{"compound": "γ′-Co₃Ta", "method": "DFT (PBEsol)", "lowest optical phonon at the zone centre (negative if imaginary) [cm⁻¹]": 172.6}
{"compound": "PbB2SnO6", "space_group": "R-3", "method": "SevenNet-0 (machine-learned potential)", "elastic constant C44 [GPa]": 32.31, "Poisson's ratio (Hill average)": 0.322, "longitudinal speed of sound in a polycrystal [km/s]": 5.099, "transverse speed of sound in a polycrystal [km/s]": 2.614, "elastic Debye temperature [K]": 375.8}
{"compound": "Si2GeC", "space_group": "P-4m2", "system": "+1.6% uniaxial strain along [110], other dimensions held", "method": "rSCAN", "calculated band gap [eV]": 0.00}
{"compound": "Gd-Ni-Ga compound GdNi₂Ga₁₀", "space_group": "Cmcm", "method": "PBE+U", "formation energy [eV per atom]": -0.24}
{"compound": "GeSiO₄", "space_group": "I4̄", "method": "CHGNet 0.3.0 (machine-learned potential)", "volume [Å³ per atom]": 15.9}
{"compound": "zirconium tantalum fluoride ZrTaF₆", "space_group": "I4/mmm", "method": "DFT (PBE)", "volume [Å³ per atom]": 18.1}
{"compound": "AlB₆N₇", "space_group": "Fmm2", "method": "GLLB-SC", "calculated smallest direct gap [eV]": 6.255}
{"compound": "lanthanum ruthenium phosphide LaRu₂P₂", "space_group": "I4/mmm", "system": "+2.4% biaxial strain in the (110) plane", "method": "CHGNet 0.3.0 (machine-learned potential)", "energy relative to the unstrained cell [meV/atom]": 6.645, "mean in-plane stress, positive in tension [GPa]": 2.401}